Simulation summary

With DFT (LDA), we obtain for B$_{6}$NP$_{5}$ (Pmm2) (-1.5% (001) biaxial strain) an electron effective mass m* of 0.40 m_e.
Calculations on BaAgNaSe2 (Cmme) (on the lattice of BaAgCuSe2) with hybrid DFT (HSE06) yield an electron effective mass m* of 0.19 m_e.
With mBJ, we obtain for Cu$_{3}$NbSe$_{3}$Te (R3m) an electron effective mass m* of 1.19 m_e.
Calculations on MgGeO$_{3}$ (P2$_{1}$/m) (uniaxial strain ε = +1.5% along [010]) with r2SCAN+D3(BJ) yield an electron effective mass m* of 0.38 m_e.
Calculations on C$_{10}$H$_{10}$F$_{6}$IN$_{2}$P (C2/m) (-1% (100) biaxial strain) with DFT (LDA) yield an electron effective mass m* of 2.44 m_e.
Calculations on C$_{5}$H$_{12}$N$_{2}$S (P2$_{1}$/c) with rVV10 (remark: doubtful) yield an electron effective mass m* of 3.29 m_e.
With DFT-PBEsol, we obtain for Sc$_{2}$In$_{2}$Al$_{3}$N$_{7}$ (Cm) an electron effective mass m* of 0.86 m_e.
Calculations on ZnGa2SnO6 (R3) with hybrid DFT (HSE06) yield an electron effective mass m* of 0.24 m_e.
With rVV10, we obtain for C$_{6}$H$_{6}$N$_{4}$O$_{2}$ (P$\bar{1}$) (+1% (100) biaxial strain) (remark: doubtful) an electron effective mass m* of 2.54 m_e.
Calculations on CsGeO$_{6}$Cl (P312) (uniaxial strain ε = -1.6% along [11$\bar{2}$0]) with mBEEF yield an electron effective mass m* of 0.76 m_e.
Calculations on IrAsTe (Pca2$_{1}$) (-2.25% strain along [010], no Poisson relaxation) with TASK yield an electron effective mass m* of 0.75 m_e.
Calculations on CdSn$_{3}$O$_{4}$ (I4mm) with rVV10 yield an electron effective mass m* of 0.88 m_e.
Calculations on CdMg5S5Se (P3m1) with hybrid DFT (HSE06) yield an electron effective mass m* of 0.28 m_e.
Calculations on YSc$_{2}$Al$_{2}$N$_{5}$ (C2/m) (-0.5% (001) biaxial strain) with DFT-PBEsol (remark: doubtful) yield an electron effective mass m* of 0.35 m_e.
Calculations on K4CuAgSbBi (Cm) (+1% uniaxial strain along [001]) with EV93 yield an electron effective mass m* of 0.36 m_e.
With hybrid DFT (HSE06), we obtain for chalcopyrite-type ZnGeP$_{2}$ (-1% (110) biaxial strain) (remark: doubtful) an electron effective mass m* of 0.33 m_e.
Calculations on Cd$_{2}$PbSe$_{2}$Te (P3m1) with hybrid DFT (HSE06) yield an electron effective mass m* of 0.20 m_e.
With DFT (LDA), we obtain for Pb$_{2}$CdZnO$_{2}$S$_{2}$ (P3m1) (remark: doubtful) an electron effective mass m* of 0.34 m_e.
With SCAN, we obtain for Ga$_{2}$Te$_{5}$ (I4/m) an electron effective mass m* of 0.19 m_e.
Calculations on K2NiF4-type Ca$_{2}$SiO$_{4}$ (at 4 GPa) with DFT (r2SCAN) yield an electron effective mass m* of 0.61 m_e.
With DFT-PBEsol, we obtain for C$_{8}$O$_{4}$Te$_{2}$ (Pnnm) an electron effective mass m* of 1.51 m_e.
With DFT (r2SCAN), we obtain for Na$_{2}$TlPS$_{4}$ (I$\bar{4}$2m) an electron effective mass m* of 1.33 m_e.
With N12, we obtain for Cu$_{2}$CdTiTe$_{4}$ (I$\bar{4}$2m) (remark: doubtful) an electron effective mass m* of 0.77 m_e.
With r2SCAN+rVV10, we obtain for Cd4SSe3 (Pmm2) an electron effective mass m* of 0.10 m_e.